Calculated properties

O vacancy with added N near the amorphous Al$_{2}$O$_{3}$/amorphous InGaZnO$_{4}$ interface, 1.5 angstroms inside the InGaZnO$_{4}$ (amorphous) from interface 1; HISS (remark: one site in one model; a metastable level in HSE06; includes a wider rearrangement of the stack; the same calculation in HSE06 missed its lab check); transition level above valence band of amorphous InGaZnO4 (0/-1) 2.32 eV
C on O's site with added H near the interface of amorphous SiO2 on amorphous InGaZnO4 (model 2), 1.7 Å into the amorphous SiO2 from interface 1; HISS (remark: one site in one model; the passivant doesn't stay bonded at the defect; includes a wider rearrangement of the stack; the same calculation in HSE06 missed its lab check); transition level above valence band of amorphous InGaZnO4 (+3/+1) 1.76 eV
O vacancy near the amorphous HfO$_{2}$/amorphous InGaZnO$_{4}$ interface, a-InGaZnO$_{4}$ side, 5.2 Å from interface 2, local coordination 1 Ga + 2 In; TASK (remark: one site in one model; a metastable level in HSE06; the glass itself may hold the carrier; includes a wider rearrangement of the stack; not converged with the cell's size; the same calculation in HSE06 missed its lab check); transition level above valence band of amorphous InGaZnO4 (+1/0) 0.94 eV